Crystal; Case; Method; Remark; Result
amorphous SiO2 surface with Si-CH3 species at an areal density of 4.1 nm⁻²; "Cl atom (in Cl3Si; bonded to Si; one of 3 alike) of reacted SiCl4 (split into Cl3Si (on O) and Cl (on Si)), adsorbed at a surface density of 0.69 × 10¹⁴ per cm²"; r2SCAN ΔSCF on r2SCAN+rVV10 geometries; "its lab check passed, but had no case like this; one small patch, and a learned potential made the glass; other products may be lower"; Cl 2p3/2 XPS binding energy referred to the vacuum level of the surface before adsorption and calibrated to a single measured peak 205.36 eV
adsorbate-free Ru (0001) facet; "Cl atom (bonded to Mo, and to Ru of the surface; one of 2 alike) of intact adsorbed MoCl5, adsorbed at a surface density of 0.99 × 10¹⁴ per cm²"; PBEsol ΔSCF on r2SCAN+rVV10 geometries; its lab check passed, but had no case like this; Cl 2p3/2 XPS peak position on a Fermi-referenced binding-energy scale calibrated with one measured line 198.73 eV